Computed values

When the (001) surface of Y₂AlCr₂F₁₅ (Pba2) is calculated with r²SCAN, the CO bond distance in the adsorbed state is 1.118 Å.